Computed values

Task: estimate the r2SCAN result for Pd7Se2 (P21/c).
Answer: energy of formation -0.2 eV per atom

Q: What does r2SCAN give for a neutral germanium-site vacancy (V_Ge) in hexagonal GeMn3 (Ge-rich) (remark: ends as Mn on Ge's site beside a vacancy of Mn)?
A: The unrelaxed formation energy is 2.50 eV and the change of net moment is 2.4 μB.